- amorphous SiO2 of low density, one He atom: PBE0-D3(BJ) on r2SCAN+rVV10 geometries (remark: not checked against measurements; the glass is a bond-switching model) solution energy at the lowest site (from the free gas, negative if bound, median over 5 cells) -0.05 eV
- the aqueous reaction Si(NH2)3(NHCH3) + HF → CH3(NH2) + SiF(NH2)3, undissociated molecules at 1 mol/L in pure water, no explicit solvent: ωB97M-V/SMD//B3LYP-D4 (remark: checked against only a few measurements; the continuum hydrates HF too weakly) Gibbs energy of reaction at 25 °C -103.1 kJ/mol, electronic energy of reaction -96.4 kJ/mol
- the reaction SiHBr3* → SiBr3* + H* on Mo(110): RPBE//rev-vdW-DF2 (remark: it probably has a faster way to split; the saddle is mainly another motion than the bond's breaking; further bonds break past the saddle; the reactant is unbound in this method, so this means little; the top lies below the separated reactants or products) activation barrier from the adsorbed reactant -0.17 eV
- a-InGaZnO4 at a low density of 4.75 g/cm³, Ga atom (bonded to 4 O; 3.54 Å from the defect) at an O vacancy holding two H (charge 0; as two H on metals; the missing O was bonded to 2 In, 1 Ga and 1 Zn; nearest metals In at 2.0 Å, Ga at 2.3 Å, In at 2.5 Å, Zn at 2.5 Å and Zn at 3.4 Å): r²SCAN (remark: not checked against measurements; a learned potential made the glass; with the core hole its sign may differ) initial-state Ga 1s binding-energy shift (relative to its element's mean in the defect-free film) -0.11 eV, initial-state Ga 1s binding-energy shift (relative to the same atom without the defect) -0.30 eV
- 4H-SiC(000-1) with H on all other sites, reaction SiH2Cl2(g) → SiHCl2* + H* (dissociative adsorption) at two neighbouring top atoms (bare C and bare C), cell cross-section 0.98 nm² parallel to the surface: r2SCAN+rVV10 Bader charge of the reacting Si atom at the transition state 2.70 e, Bader charge of the reacting H atom at the transition state -0.47 e
- loss of I⁻ from FeI2(CO)4 on gas-phase electron attachment to leave neutral FeI(CO)4: r2SCAN-D4//ωB97X-D3(BJ) (remark: not checked against measurements) thermochemical threshold energy at 0 K -1.53 eV
- BN [F-43m], C on N's site, in its lowest form at each charge: HSE06 (remark: not checked against measurements) transition level above the valence band top at a hydrostatic volume change of -1.5% (+1/0) 0.224 eV, transition level above the valence band top at a hydrostatic volume change of +1.5% (+1/0) 0.309 eV, transition level above the valence band top at -2% biaxial strain in the (001) plane in the most favourable orientation (+1/0) 0.065 eV, transition level above the valence band top at +2% biaxial strain in the (001) plane in the most favourable orientation (+1/0) 0.173 eV, transition level above the valence band top at -1% strain under uniaxial stress along [110] in the most favourable orientation (+1/0) 0.163 eV, transition level above the valence band top at +1% strain under uniaxial stress along [110] in the most favourable orientation (+1/0) 0.228 eV
- clean TiN(100), reaction MoF6 → MoF6* (between the inhibitors) at a full inhibitor layer of butylphosphonic acid (bound by BuPO3H2 → PC4H10O3* + ½ H2; 5.6 per nm²), less one molecule per cell,, cell footprint 1.78 nm²: optB88-vdW//r2SCAN+rVV10 (remark: not checked against measurements; the adsorbed precursor is ionized, so this holds only at about one per cell; the top may be a constrained point on the way into the layer) activation barrier (from the adsorbed state) 0.34 eV
- bare Ru(0001) surface, ordered monolayer of the phosphonic acid C12H11O3P (R-PO(OH)2 → RPO3H* + ½ H2, R = biphenyl-4-yl), 3.97 molecules/nm², 2 per cell: BEEF-vdW on rev-vdW-DF2 geometries (remark: this kind of calculation missed its lab check; such changes were mostly too negative) change in work function on coating -2.49 eV
- the reaction Zn(C2H5)Cl* → Zn(C2H5)* + Cl* on Ir(111): optB88-vdW//rev-vdW-DF2 (remark: the same calculation in rev-vdW-DF2 missed its lab check; a bond is so stretched that an adsorbate may be little more than its pieces) activation barrier from the adsorbed reactant 0.06 eV
- a-HfO2 (6.7 OH/nm²), reaction [C6H6N]* + Hf(MeCp)2Me2 → Me* + [C6H6N]Hf(MeCp)2Me (Hf(MeCp)2Me2 = dimethylbis(methylcyclopentadienyl)hafnium) at a full inhibitor layer of aniline (bound by aniline + OH* → C6H6N* + H2O; 4.2 per nm²), less one molecule per cell,, lateral cell area 1.19 nm², under 10 Pa of gas: transition-state theory on optB88-vdW//r2SCAN+rVV10 (remark: not checked against measurements; from a constrained structure, not a true saddle; one patch of a glass that a learned potential made; with estimated vibrations) Arrhenius activation energy of the reaction from the adsorbed state (250 °C) 1.75 eV, log10 of the rate constant of the reaction from the adsorbed state in s⁻¹ (250 °C) -5.5, log10 of the reverse rate constant in s⁻¹ (250 °C) -1.4, log10 of the reaction probability per collision (250 °C) -14.9
- a free-standing (110) film of 6 cation layers cut from tetragonal (P42/nmc) ZrO2, indexed on a 3.6 × 3.6 × 5.2 Å cell, at -3% biaxial strain, bare: PBEsol on r2SCAN+rVV10 geometries (remark: not checked against measurements; it may have no barrier to the lower form; only metastable) surface energy (mean of both faces, relative to the equally strained crystal) 1.63 J/m2, energy relative to the bulk monoclinic (P21/c) phase without strain 566.2 meV per cation, magnitude of the difference between its faces' vacuum levels 0.00 eV